Computed values

*HCO → *CH + *O on Al$_3$Ta(110) (Al-terminated) by rev-vdW-DF2 (remark: not checked against measurements) => ΔE$_r$ (each adsorbed species calculated separately) -1.65 eV
SiI$_4$ adsorbed on the clean anatase TiO$_2$(101) surface, coverage 0.86 per nm², reacted: split into SiI3 (on O and Ti) and I (on Ti), 1 I-Si bond opened by HSE06-D3//r2SCAN+rVV10 (remark: not checked against measurements; other products may be lower) => reactive chemisorption energy, gas-phase reference (negative = exothermic) -2.36 eV
reaction 2 Ru(acac)3(g) + 15 H2(g) + 3 SiH4(g) → Ru2Si3(s) + 15 C2H4(g) + 12 H2O(g), acac: acetylacetonate by ωB97M-V with measured sublimation enthalpies and rev-vdW-DF2's formation energy of the solid (remark: this method missed its lab check) => reaction enthalpy at 298 K -3.67 eV
amorphous In-Zn oxide (In:Zn = 5:1), In atom (bonded to 5 O at 2.10 to 2.29 Å), defect-free, quenched sample 2 by LAK on r2SCAN geometries (remark: such values missed their lab check, which had only other elements; a learned potential made the glass) => C_Q(¹¹⁵In) -146 MHz
In$_2$O$_3$ (amorphous), O atom (neighbours In at 2.08 Å (which has 5 O), In at 2.09 Å (6 O), In at 2.21 Å (5 O); 3.61 Å from the defect) at an O vacancy (charge 0; the missing O was bonded to 3 In; nearest metals In at 1.9 Å, In at 2.4 Å, In at 3.1 Å, In at 3.7 Å and In at 3.8 Å), smeared by 1 eV, energy axis anchored to the peak position measured for ZnO by r2SCAN with a full core hole (remark: such values missed their lab check; a learned potential made the glass; the structure isn't a minimum in HSE06; it may ionize in a larger cell; includes a lasting rearrangement of the glass) => O K-edge absorption onset at a cross section of 0.25 Mb 531.16 eV, intensity-weighted mean energy of the O K-edge absorption (528–548 eV) 538.22 eV, oxygen K-edge absorption peak energy (1st of 3 peaks) 532.8 eV, O K-edge absorption peak energy (2nd of 3 peaks) 536.9 eV, photon energy at the 3rd of 3 O K-edge absorption maxima 540.2 eV
Zr$_2$Al$_3$ (Fdd2), crystal structure from r2SCAN, cell edges c, a, b in order of increasing length by LAK + Boltzmann transport with a constant mean free path (remark: not checked against measurements) => transverse orbital magnetoresistance Δρ/ρ at Bλ = 100 T nm (averaged over three axes) 1.5 %, transverse orbital magnetoresistance Δρ/ρ at Bλ = 1000 T nm (averaged over three axes) 42 %, longitudinal orbital MR ratio [ρ(B) − ρ(0)]/ρ(0) at Bℓ = 100 T nm, three-axis mean 0.51 %, longitudinal orbital MR ratio [ρ(B) − ρ(0)]/ρ(0) at Bℓ = 1000 T nm, three-axis mean 15 %
ZrO$_2$ in the monoclinic P21/c phase, pinned to the (011) surface mesh of the polar phase at -1% biaxial strain, own lowest-energy film orientation by r2SCAN+rVV10 => mean BEC of Zr 5.33 e, mean BEC of O -2.66 e
α-quartz SiO2 (P3221), Cu on Si's site, charge +1, spin 2, about C2 symmetry, nucleus: O with 1 Si at 1.69 Å and 1 Cu at 1.98 Å, 1.98 Å from the atom with the most spin, mean of 2 alike by HSE06 hybrid DFT (remark: a lower, rearranged state exists) => l = 1 component of the spin population in the atom's PAW sphere 0.731 electrons